Compound & Symmetry & Theory & Remark & Magnetic moment per atom [μB per atom] \\
\hline
Lu$_{3}$ZrC$_{3}$ & I4$_{1}$32 & r²SCAN & the magnetic order is undecided & 0.14 \\
Hf$_{4}$C$_{3}$O & Cmmm & r²SCAN & - & 0.00 \\
CaEr3Co7Si7 & P4/nmm & r²SCAN & 4f moments left out & 0.00 \\
Zn$_{2}$SnO$_{2}$ & P2/m & r2SCAN+rVV10 & - & 0.00 \\
Ti$_{3}$Ni$_{20}$B$_{6}$ & Fm$\bar{3}$m & r²SCAN & - & 0.00 \\
BiSbTe & Pnma & r2SCAN+rVV10 & - & 0.00 \\
orthorhombic CaHfO3 & Pnma & PBE0 & - & 0.00 \\
Ni3Ga4 & R-3m & r²SCAN & - & 0.00 \\
orthorhombic lead tetroxide & - & GGA-PBEsol & - & 0.00 \\
IrPd$_{3}$Pt$_{4}$Si$_{4}$ & P$\bar{4}$3m & OFR2 & - & 0.00 \\
Pb$_{2}$RuIrO$_{7}$ & Imma & r²SCAN & - & 0.00 \\
Be$_{4}$PaN$_{4}$ & I4/m & r²SCAN & the magnetic order is undecided & 0.09 \\